Calculated properties

[LDA] tetragonal ZrNbN2 [P4/mmm]: volume = 11.0 Å³/atom
[LDA] MnNi2Au [Pmm2] (remark: doubtful: it includes the strain energy of another functional's geometry): formation energy = 0.18 eV/atom